First-principles data

At the r2SCAN+rVV10 level, a shorted capacitor of polar (Pca21) Hf0.5Zr0.5O2 (001) between Nb-ended NbN(111) electrodes (8 cation planes thick, ordered alloy, rock-salt NbN strained to fit the film, abrupt single-domain model, polarization counted from cubic fluorite, polarized from bottom to top, with one O moved from the film's outermost layer into the electrode at the bottom interface, one per 79 Å², neutral cell, planes counted from the interface that the polarization points away from) (remark: not checked against measurements; an electrode reconstructed; the defect may be spread over several sites) shows a N(E_F) in cation plane 7 of 0.048 per eV per cation and a N(E_F) in cation plane 8 of 0.16 per eV per cation.
According to r2SCAN+rVV10, a shorted capacitor of polar (Pca21) Hf0.5Zr0.5O2 (001) between Ti-ended TiN(111) electrodes (8 cation planes thick, ordered alloy, rock-salt TiN strained to fit the film, abrupt single-domain model, polarization counted from cubic fluorite, with Ta in place of all the outermost cations and 1/2 O added for each outermost cation at its top interface, polarized away from the top interface, planes counted from the interface that the polarization points away from) (remark: not checked against measurements; the film became distorted at an interface) has a N(E_F) in cation plane 7 of 0.052 per eV per cation and a N(E_F) in cation plane 8 of 0.33 per eV per cation.